Ag2 Au1 S4 V1 (#121), (100) surface, 5.5 Å thick
functional: HSE06
ionization potential (IP): 6.3 eV

Ir1 Nb3 Pt2 (#123), (110) surface, 7.9 Å thick
functional: r2SCAN+SOC
E_vac − EF: 4.5 eV

Mo4 Rh5 Zn1 (#123), (101) surface, 10.8 Å thick
functional: r2SCAN
density of electronic states g(E) within roughly 0.2 eV on either side of the Fermi level: 0.734 states/eV per atom

As1 Ga2 In2 Sb3 (#6), Zn_In defect (site 2 of 2), substituted fraction x = 1/8
functional: r2SCAN
computed occupied-unoccupied gap: 0.000 eV

Fe1 Mn2 O9 Sr3 (#156), neutral Mn_Sr defect (site 3 of 3), cell size N_atoms = 45
functional: HSE06
density of electronic states g(E) within roughly 0.4 eV on either side of the Fermi level: 0.109 states/eV per atom
spin polarization P close to the Fermi level: 83.30 %
net spin magnetization integrated over the cell: 17 μB
largest atomic spin magnetic moment: 3.910 μB

Al1 Pt1 Ru1 Ti1 (#99), (110) surface, 4.4 Å thick
functional: r2SCAN
⟨dNN⟩: 2.502 angstrom
film thickness measured between the outermost atomic centers: 2.332 angstrom
shortest interatomic contact: 2.429 angstrom

Ni3 O6 Pt1 (#146), neutral Pt_Ni defect (site 1 of 3), 40-atom cell, chemical potentials of the pure elements
functional: HSE06
remark: doubtful: it includes the strain energy of another functional's geometry
formation enthalpy: 0.9 eV

Hf1 Sc1 Sn1 (#129), (100) surface, 10.5 Å thick
functional: PET-OMat-S (machine-learned potential)
surface energy per unit area: 1.5 J m⁻²